Simulation summary

Within PET-MAD, in a cluster expansion on structures that the potential relaxed and DFT didn't, CaCu2Si2 [I4/mmm] (pair: Cu Si) (remark: or higher) is found to have a temperature of full disorder by a learned potential's cluster expansion of 4000 K.